Within DFT-PBEsol, the (112̄0) surface of InBP₂ in R3m (d_slab = 5.4 Å) is found to have a surface energy σ of 0.3 J/m2.